Computed values

crystal & system & method & remark & ⁶⁷Zn NMR quadrupolar coupling parameter C_Q [MHz] \\
\hline
low-density non-crystalline InGaZnO₄ (mass density 5.53 g/cm³) & Zn atom (bonded to 4 O; 2.48 Å from the defect) at interstitial H (charge -1; as a hydroxyl; nearest metals Ga at 2.4 Å, Zn at 2.5 Å, Zn at 2.5 Å, Zn at 2.9 Å and Ga at 3.1 Å) & HSE06 on r2SCAN geometries & such values missed their lab check; a learned potential made the glass; it may ionize in a larger cell; metals trap two of the electrons, and in HSE06 such forms are almost never as stable as charge +1; includes a lasting rearrangement of the glass & -24.2 \\